Simulation summary

| crystal | space group | system | theory | remark | result |
|---|---|---|---|---|---|
| a 4-atom Co cluster on α-cristobalite SiO2(101) with 4.9 NH2 per nm² | - | unreacted with the surface | HSE06+D3(BJ)//r2SCAN+rVV10 | the same calculation in r2SCAN+rVV10 missed its lab check; may include a change of the surface itself; rests on an intact structure that is metastable against reacting with the surface; the surface is metastable, as it has a lower form; the flat form isn't level | energy of the heaped or upright form less the flat-lying form -1.13 eV |
| gas-phase ligand exchange NbH3Cp2 + AlH3 → NbH4Cp + AlH2Cp | - | - | ωB97M-V//ωB97X-D3(BJ) | - | Eckart tunneling factor at the highest transition state (100 °C) 1; Eckart tunneling factor at the highest transition state (200 °C) 1; Eckart tunneling factor at the highest transition state (300 °C) 1; Eckart tunneling factor at the highest transition state (400 °C) 1 |
| H3PO4-induced splitting of Sn(OH)3-OSn(OH)3 (SnO2 model cluster) at its Sn–O bond under aqueous conditions | - | 2 extra explicit H2O, [etchant] = 1 M, incoming ligand coordinates to the metal first | PBE0-D3(BJ)/SMD//B3LYP-D4 | this method missed its lab check; rough, as its top isn't a saddle; the metal has fewer neighbors than in many solids, so may react far more easily than its film; the metal may hold too few waters; ωB97M-V's barriers on metals are below measured ones; forms with a further bridge, which can be much lower, were left out | Gibbs energy barrier at 25 °C (largest rise from the reactants or any minimum reached first) 46.6 kJ/mol; log10 of the Eyring rate per bond in s⁻¹ (25 °C, 1 mol/L of etchant) 4.6 |
| monoclinic Hf0.5Zr0.5O2 (P21/c) alloyed with Sc and W at 6.25% and 3.12% of the metal sites, respectively | - | σ = 0, single SQS configuration, Zr15Hf14Sc2WO64 | r2SCAN | not checked against measurements | energy relative to the polar Pca21 phase -53.5 meV per formula unit |
| amorphous indium zinc oxide with an atomic In:Zn ratio of 2:1 | - | O atom (bonded to 5 In; to 4 In without the defect; 2.58 Å from the defect) at interstitial H (charge -1; as H on metal; nearest metals In at 2.0 Å, In at 2.1 Å, In at 2.8 Å, In at 3.0 Å and Zn at 3.0 Å) | r2SCAN | not checked against measurements; a learned potential made the glass; usually not the lowest form at this charge; includes a lasting rearrangement of the glass; without the cell's charged background, about 0.2 eV higher per unit of positive charge; with the core hole its sign may differ | initial-state O 1s binding-energy shift (relative to its element's mean in the defect-free film) 0.31 eV; initial-state O 1s binding-energy shift (relative to the same atom without the defect) 0.15 eV |
| bare monoclinic-phase HfO2(-111) | - | reaction SiH3(NSi2H6) → SiH3* + NSi2H6* (dissociative adsorption), cell area 1.31 nm² | r2SCAN+rVV10 | this method missed its lab check on barriers; a higher saddle may lie on the way | activation barrier (from the adsorbed state) 0.26 eV; transition-state energy (relative to the separated reactants) -1.50 eV; reverse barrier 0.75 eV; overall barrier (largest rise from any state to a later one) 0.26 eV |
| hydroxylated wurtzite ZnO(10-10), with 3.0 terminal OH, 3.0 bridging OH and 3.0 H2O per nm² | - | etch step *Zn + *OH + HF(g) + H2O(g) → *Zn-F + H2O(g) + H2O(g) (HF turning OH into H2O, with H2O as the proton's relay), cell area 1.34 nm² | r2SCAN+rVV10 | charges from the smooth valence density | Bader charge of the reacting Zn atom at the transition state 1.32 e; Bader charge of the reacting F atom at the transition state -0.81 e |
| Ru | P63/mmc | F-F pair (F off-centre on a vacant Ru site), 96-site supercell, 2.34 Å apart, on lattice sites 2.65 Å apart, sharing no host neighbours, one F beside 2 Ru, one F beside 3 Ru | RPBE on rescaled r2SCAN geometries | the same calculation in r2SCAN missed its lab check on indium's pairs in Cu and Ag; may include binding to the vacancy beside F | binding energy (positive if they attract) 1.330 eV |
| monolayer AgSbP2Se6 in the CuInP2S6 structure | - | relaxed from a polar start, dipole pointing down | LDA | not checked against measurements | valence band maximum relative to the vacuum above -5.443 eV; conduction band minimum relative to the vacuum above -4.220 eV |
| cubic scandia | - | substitutional strontium impurity at the scandium site (Sr_Sc), at the 8a Wyckoff position with 6 O nearest neighbours, average distance 2.12 Å | r2SCAN | a lower state may be missing | unpaired electrons (charge 0) 1; unpaired electrons (charge -1) 0.0 |
| the intermediate in the aqueous cleavage of the Al-N bond of AlCl2(H2O)-NH2 (a cluster model of AlN) by HBr | - | 3 further explicit waters, etchant at 1 mol/L, its parts already together, a path on which the metal first binds the new group; at this point: with the bond whole and a new group other than water on the metal | ωB97M-V/SMD//B3LYP-D4 | - | Al-N Wiberg bond order (bond to the leaving group) 0.38; intrinsic atomic orbital charge on the central Al 1.07 e; intrinsic atomic orbital charge on the leaving N -0.80 e; Al-Br Wiberg bond order (new bond) 0.52 |
| fully passivated Si(100)-2×1 with one OH on each dimer atom along one side of the row and one H on each along the other | - | band of the Si-O stretch of OH bonded to Si (2 modes per cell) at the reacting site before the step O-H* + O-MoO2Cl* → (O)2MoO2* + HCl (earlier: MoO2Cl2 binds at O-H and loses Cl as HCl), 1.2 nm² surface cell | PBEsol | another conformer than in r2SCAN+rVV10 | mean length of the stretching bonds 1.665 Å |
| the aqueous oxidation of the Si-Si bond of SiF3-SiH2CH3 (a cluster model of carbon-doped silicon) by HO2⁻ | - | 3 further explicit waters, etchant at 1 mol/L, an alternative to the lowest path found, multistep oxidation | PBE0-D3(BJ)/SMD//B3LYP-D4 | this method missed its lab check; rough, as a constrained structure stands in for a saddle | Gibbs energy barrier at 25 °C (largest rise from the reactants or any minimum reached first) 72.2 kJ/mol |
| a-InGaZnO (In:Ga:Zn = 1:4:1) | - | O atom (bonded to 2 Ga and 1 Zn; 3.44 Å from the defect) at interstitial H (charge +1; as a hydroxyl; nearest metals Ga at 2.3 Å, Zn at 2.3 Å, Ga at 2.4 Å, Ga at 2.5 Å and In at 2.8 Å) | r2SCAN | not checked against measurements; a learned potential made the glass; without the cell's charged background, about 0.2 eV higher per unit of positive charge; with the core hole its sign may differ | initial-state O 1s binding-energy shift (relative to its element's mean in the defect-free film) -0.08 eV; initial-state O 1s binding-energy shift (relative to the same atom without the defect) 0.13 eV |
| InAl3P4 | P-43m, #215 | substitutional rhodium impurity at the indium site (Rh_In), atomically ordered alloy | DD-RSH-CAM | - | distance from the Rh atom to its nearest neighbour, P (charge -1) 2.38 Å; displacement of the Rh atom from the lattice site (charge -1) 0.00 Å; distance from the Rh atom to its nearest neighbour, P (charge -2) 2.35 Å; displacement of the Rh atom from the lattice site (charge -2) 0.18 Å |
| amorphous indium gallium oxide with an atomic In:Ga ratio of 1:2 | - | In atom (bonded to 6 O; 3.99 Å from the defect) at interstitial H (charge +1; as a hydroxyl; nearest metals Ga at 2.2 Å, Ga at 2.4 Å, Ga at 2.7 Å, Ga at 2.7 Å and Ga at 2.8 Å) | r2SCAN | such values missed their lab check, which had only other elements; a learned potential made the glass; includes a lasting rearrangement of the glass | quadrupole coupling C_Q of ¹¹⁵In -272 MHz; field-gradient asymmetry η 0.62 |
| (V_O + H) complex near the interface of a HfO2/SiO2 stack on a Si(001) substrate (model 2) | - | a-SiO2 region, 0.8 Å from interface 1 (top face of Si(001) facing SiO2) | HSE06 | one site in one model; the passivant doesn't stay bonded at the defect; this method missed its lab check | isotropic Si-29 hyperfine coupling of the atom with the most spin (charge state 0) -277.2 MHz |
| clean (110) surface of rutile-phase GeO2 following HCl adsorption to a coverage of 8.4 molecules/nm² | - | 1.07 nm² supercell | r2SCAN+rVV10 | sensitive to the slab's thickness | mean Bader charge before the modification (surface O bonded to 1 H of the added atoms) -1.23 e; mean Bader charge after the modification (surface O bonded to 1 H of the added atoms) -1.27 e; mean length of the intact back bonds to Ge before the modification (surface O bonded to 1 H of the added atoms) 1.787 Å; mean length of the intact back bonds to Ge after the modification (surface O bonded to 1 H of the added atoms) 1.891 Å |
| formation of Al(N(CH3)2)(Cp)* and N(CH3)2* from Al(N(CH3)2)2(Cp)* on RhAl(110) terminated by both Al and Rh atoms | - | - | optB88-vdW//rev-vdW-DF2 | the same calculation in rev-vdW-DF2 missed its lab check; an adsorbate's ring lies on the surface, and has nearly left its metal | activation barrier from the adsorbed reactant 0.55 eV |
| diamond-cubic germanium | - | defect pair of the fluorine interstitial and a substitutional sulfur atom (F_i–S_Ge), total magnetic moment 1 μB for q = 0 and 0 μB for q = -1 | DD-r2SCAN + one-dimensional multiphonon theory with HSE06 coupling | one charge is never the lowest (negative U); it has rearranged away from the named sites; one vibration describes it poorly; from an extrapolated curve; such values missed their lab check badly, and real capture can be far faster | direct multiphonon capture cross-section at 300 K (hole capture at charge -1) 1.1e-14 cm² |
| a-InGaZnO (In:Ga:Zn = 2:1:2) | - | O atom (bonded to 3 In at 2.06 to 2.16 Å), defect-free quenched configuration #7 | LAK on r2SCAN geometries | such values missed their lab check; a learned potential made the glass | quadrupole coupling C_Q of ¹⁷O 3.61 MHz |
| an antiparallel bilayer of MgBr2 on SnSe2 with its upper layer shifted 7/12 of the cell's long diagonal from AbC CbA stacking | - | sites lettered from the bottom, anions in capitals, strained to a common lattice, AbC AcB is at 1/3 | r2SCAN+rVV10 | not checked against measurements | energy relative to AbC AcB stacking 7.66 meV per unit cell; interlayer spacing between the facing atomic planes 3.349 Å; electrostatic potential step (vacuum above minus below) 106.4 mV |
| Mo3Si | Pm-3n | Cr3Si-type structure, in shear on (011) along [100], other stresses relaxed | RPBE | the same calculation in r2SCAN missed its lab check; in r2SCAN an instability sets in before the peak | ideal shear strength (first peak of the true stress) 21.1 GPa |
| alpha-aluminum oxide | R-3c, #167 | defect pair of a substitutional zinc impurity at the aluminum site and a substitutional carbon impurity at the aluminum site (Zn_Al–C_Al), charge +3, spin 3/2, about C3 symmetry, nucleus: O with 4 Al at 1.87 to 2.00 Å, 2.28 Å from the atom with the most spin, mean of 3 alike | HSE06 | a state with opposed spins is lower; the ground state is unsure | net p spin on the atom (in its PAW sphere) 0.139 electrons |